Computed values

[MS-B86bl] LuNiGa₅ (P4/mmm), +4.5% biaxial strain in the (001) plane, other dimensions held: density of states within about 0.2 eV of the Fermi level = 0.389 states/eV per atom
[GGA-PBEsol] Pt7Al (Fm-3m) (remark: doubtful: the average over energy may be far from the value at the Fermi level itself, and can even change the other way): density of states within about 0.2 eV of the Fermi level = 1.067 states/eV per atom